[DFT-PBEsol] K5Na3O4 (P-43m) (remark: doubtful: the cell and its end members may not have kept one structure): formation energy referenced to the Fm-3m phases of Na₂O and K₂O = 61.83 meV per atom